{"formula": "Si2GeSn", "sg": "Pmm2", "case": "As substituting for Sn (next to 2 Ge and 2 Sn), 1 in 8", "xc": "MACE-MPA-0 (machine-learned potential)", "substitution energy [eV]": -0.28}
{"formula": "B2 VRu(110) surface", "sg": "Pm-3m", "case": "10.5 Å thin film", "xc": "HSE12s", "density of states N(E) averaged over approximately EF ± 0.2 eV [states/eV per atom]": 0.825}
{"formula": "Mg2In7", "sg": "P-31m", "case": "(0001) surface, 7.3 Å film", "xc": "hybrid DFT (HSE06)", "remark": "doubtful: it includes the strain energy of another functional's geometry", "specific surface energy [J/m²]": 0.49}
{"formula": "A15 V3Au", "sg": "Pm-3n", "case": "Sb-for-Au substitution (Sb_Au), Sb doping level: 25%", "xc": "MS-B86bl", "density of states N(E) averaged over approximately EF ± 0.4 eV [states/eV per atom]": 1.150}